Computed values

r2SCAN+rVV10 predicts that P4/nmm Ta2Se(001) on I4/mcm Mo5Si3(100) has a work of separation W<sub>sep</sub> of 1.63 J m-2, a shortest interfacial contact distance of 2.53 Å and a contact potential difference V<sub>CPD</sub> of -0.491 eV. r2SCAN+rVV10 gives a Ga<sub>2</sub>O<sub>3</sub>(0001) (R-3c)/BaF<sub>2</sub>(111) (Fm-3m) junction a work of separation W<sub>sep</sub> of 0.825 J m-2, a shortest interfacial contact distance of 1.94 Å and an interfacial dipole energy of 1.04 eV.